tetragonal Ga1 Ni5 Zn2 [I4/mmm] / r²SCAN / bulk modulus K 186 GPa
cubic La1 Zn13 [Fm-3c] / r²SCAN / bulk modulus K 94 GPa
monoclinic Ca1 Fe1 Si2 [P2$_{1}$/m] / r²SCAN / bulk modulus K 87 GPa
orthorhombic Bi3 Sc5 [Pnma] / r²SCAN / bulk modulus K 69 GPa
rhombohedral Pt1 Ru2 Sc4 Sn1 [R-3m] / r²SCAN / bulk modulus K 134 GPa
tetragonal C1 In1 Sc1 Zr2 [P4/mmm] / r²SCAN / bulk modulus K 128 GPa
orthorhombic Cu2 Pd3 Pt3 [Pmmm] / r²SCAN / bulk modulus K 211 GPa
cubic Cu1 Sc1 Zn1 Zr1 [F-43m] / r²SCAN / bulk modulus K 102 GPa